1. CoPt2 [I4/mmm]: r2SCAN average volume per atom 14.0 Å^3/atom